Crystal, Space group, Theory, Bulk modulus K [GPa]
Br3 Rb1 Sn1, "Pnma, orthorhombic", r²SCAN, 19